| Compound | Space group | Functional | Enthalpy of formation [eV/atom] |
|---|---|---|---|
| ordered Hf₀.₆Zr₀.₄N | No. 71 | PET-OMAD-S (machine-learned potential) | -1.96 |
| MoNi | No. 221 | MACE-MPA-0 (machine-learned potential) | 0.29 |